Simulation summary

formula, symmetry, system, method, remark, result
rutile titanium dioxide, P42/mnm, "Ti-site Tc (TcTi), charge -1, spin 1, about D2h symmetry, nucleus: Ti with 6 O at 1.92 to 1.98 Å, 3.6 Å from the atom with the most spin, mean of 4 alike", HSE, not checked against measurements, ⁴⁷Ti QCC 12.8 MHz; asymmetry parameter η 0.53
reactant complex of the gas-phase abstraction MoH2(EtCp)2 + NH2 → MoH(EtCp)2 + NH3, -, in the doublet electronic state, ωB97X-D3(BJ), -, Mo–H distance (bond broken in the reaction) 1.67 Å; Mayer bond order of the Mo–H bond broken in the reaction 0.84; N–H distance (bond formed in the reaction) 3.01 Å; MBO of the N–H bond that forms in the reaction 0.00
α-cristobalite SiO2(101) with 4.9 single silanols per nm², -, "band of the O-H stretch of weakly hydrogen-bonded OH bonded to Si (2 modes per cell) at the reacting site after the step Al-O-H* + HfCl4 → Al-O-HfCl3* + HCl (earlier: AlMe3 monomer binds at O-H and loses Me as CH4, then H2O replaces the grafted group's Me with OH, releasing CH4 (twice)), 1.6 nm² cell", rev-vdW-DF2, not checked against measurements; the product may have lower forms, out-of-plane IR intensity per cell 100 km/mol
monoclinic HfO2, P21/c, "La on Hf's site next to Zr on Hf's site, net spin 1 μB at charge 0 and 0 μB at charge -1", HISS, "the host also self-traps holes; such barriers missed their lab check, and real ones can be far lower", "classical barrier to hole trapping by the defect in charge state -1, from configuration-coordinate curves 0.00 eV; activation barrier for capture of a hole at charge -1, Marcus model 0.02 eV"